Simulation summary

r2SCAN run on La₂Ga₆Al (P3̄m1) finished: enthalpy of formation = -0.58 eV per atom
r2SCAN run on La₃Ga (P6₃/mmc) finished: enthalpy of formation = -0.35 eV per atom
r2SCAN run on Au₃Ga₂Bi₂ (C2/m) finished: enthalpy of formation = -0.07 eV per atom
r2SCAN run on LaCu₂As₂ (P4/nmm) finished: enthalpy of formation = -0.75 eV per atom
r2SCAN+rVV10 run on (NH4)2Cu(PO3F)2·2H2O (C2/m) finished: enthalpy of formation = -1.35 eV per atom
r2SCAN run on MgAgAl₂ (Cmcm) finished: enthalpy of formation = -0.08 eV per atom
r2SCAN run on Pt₅CuZn₄ (P4/mmm) finished: enthalpy of formation = -0.55 eV per atom
r2SCAN run on Rh₂ZnSi (Fm3̄m) finished: enthalpy of formation = -0.69 eV per atom
r2SCAN+U run on Sr₃CuFe₂O₉ (P3̄m1) finished: enthalpy of formation = -1.99 eV per atom
r2SCAN+rVV10 run on C₇H₅BrO₂ (P2₁/c) finished: enthalpy of formation = -0.28 eV per atom
r2SCAN run on Ti5Ga3 (I4/mcm) finished: enthalpy of formation = -0.51 eV per atom
r2SCAN+rVV10 run on SnSbAs (Imm2) finished: enthalpy of formation = -0.02 eV per atom
r2SCAN run on La₂CuRuO₆ (C2/m) finished: enthalpy of formation = -2.39 eV per atom
r2SCAN+rVV10 run on Na₂BiInI₆ (R3) finished: enthalpy of formation = -0.86 eV per atom
r2SCAN+rVV10 run on K2SnGeCl6 (R3) finished: enthalpy of formation = -1.56 eV per atom
r2SCAN run on Rb₄AgZn₃F₁₂ (Im3̄m) finished: enthalpy of formation = -2.61 eV per atom
r2SCAN+rVV10 run on C₃₆H₁₂F₄N₄ (P1̄) finished: enthalpy of formation = -0.01 eV per atom
r2SCAN run on SrNiPtGe₂ (I4̄m2) finished: enthalpy of formation = -0.65 eV per atom
r2SCAN run on Ca₂MgAl₃ (R3̄m) finished: enthalpy of formation = -0.28 eV per atom
r2SCAN+rVV10 run on La₅AsS₄ (I4/mmm) finished: enthalpy of formation = -2.34 eV per atom
r2SCAN run on YZrRuIr (P4mm) finished: enthalpy of formation = -0.75 eV per atom
r2SCAN+U run on Sr3Fe2PtO9 (P-3m1) finished: enthalpy of formation = -2.07 eV per atom
r2SCAN+rVV10 run on C2H5IN6PbS (P21/c) finished: enthalpy of formation = -0.06 eV per atom
r2SCAN run on CmPN2 (C2/c) finished: enthalpy of formation = -1.06 eV per atom
r2SCAN+U run on NpCm₂O₆ (P3̄m1) finished: enthalpy of formation = -3.38 eV per atom
r2SCAN run on CoAlSi (F4̄3m) finished: enthalpy of formation = -0.33 eV per atom
r2SCAN+rVV10 run on Zr₂AsSe₆ (C2/m) finished: enthalpy of formation = -1.00 eV per atom
r2SCAN run on Mo3Se3I (R-3) finished: enthalpy of formation = -0.59 eV per atom
r2SCAN run on Y6RhZn5 (Cmmm) finished: enthalpy of formation = -0.48 eV per atom
r2SCAN run on BaPd5Au7 (Imm2) finished: enthalpy of formation = -0.26 eV per atom
r2SCAN run on TiAgZn6 (P4/mmm) finished: enthalpy of formation = -0.11 eV per atom
r2SCAN run on V₄Cr₂Al₃C₃ (C2/c) finished: enthalpy of formation = -0.43 eV per atom